hydroxylated α-cristobalite SiO₂(101) with 4.9 single silanols per nm², reaction O-Si(nPr)Cl2* + H → O-SiCl2* + C3H8 (ligand's removal by a hydrogen atom; following O-H* + Si(nPr)Cl3 → O-Si(nPr)Cl2* + HCl; the grafted Si is bonded to one O of the surface), cell cross-section 1.63 nm² parallel to the surface / ωB97M-V//r2SCAN+rVV10 (remark: not checked against measurements) / precursor-state adsorption energy before reaction (negative = bound): 0.08 eV / reaction energy from separated reactants to separated products: -0.24 eV / energy of reaction from isolated reactants to adsorbed products, before any product desorbs: -0.49 eV / desorption energy of the gas-phase product: 0.24 eV
(2×1)-reconstructed Si(100) surface with each dimer atom capped by a single F, etch step (*Si)2(*SiF)SiF + HF(g) → (*Si)(*SiF)SiF2 + *SiH (HF breaking the Si-Si back bond; doped with P; P in place of a subsurface Si, two bonds from the site), computational cell spanning 1.18 nm² in the surface plane / rev-vdW-DF2//r2SCAN+rVV10 (remark: not checked against measurements; a state is metallic, and so sensitive to the k-mesh) / adsorption energy of the pre-reaction complex (negative if exothermic): -0.38 eV / reaction energy at the most favourable site found (product relative to separated reactants): -0.67 eV